Computed values

Sr2HfSnO6 (P4/mcc) by DFT (PBE) (remark: doubtful: it includes the strain energy of another functional's geometry) => energy relative to the ordered I4/m structure 5.184 meV/atom
tetragonal Sr2HfTiO6 (P4/mbm) by HSE06 hybrid DFT (remark: doubtful: it includes the strain energy of another functional's geometry) => energy relative to the ordered I4/m structure 1.231 meV/atom
Sr2TiSnO6 (P4/mbm) by MACE-MPA-0 (machine-learned potential) => energy relative to the ordered I4/m structure 5.109 meV/atom
tetragonal strontium gallium tantalate (P4/mcc) by SevenNet-l3i5 (machine-learned potential) => energy relative to the ordered I4/m structure 25.28 meV/atom
tetragonal Sr2RuNbO6 (P4/mbm) by DFT (PBE) (remark: doubtful: it includes the strain energy of another functional's geometry) => energy relative to the ordered I4/m structure 27.45 meV/atom
Sr2TiRuO6 (P4/mbm) by TPSS (remark: doubtful: it includes the strain energy of another functional's geometry) => energy relative to the ordered I4/m structure 7.098 meV/atom
tetragonal La2ScAlO6 (P4/mcc) by RPBE (remark: doubtful: it includes the strain energy of another functional's geometry) => energy relative to the ordered I4/m structure 19.79 meV/atom
tetragonal strontium nickel tungstate (P4/mbm) by CHGNet 0.3.0 (machine-learned potential) => energy relative to the ordered I4/m structure 101.0 meV/atom
tetragonal Sr2ZrSnO6 (P4/mbm) by HSE03 (remark: doubtful: it includes the strain energy of another functional's geometry) => energy relative to the ordered I4/m structure 9.448 meV/atom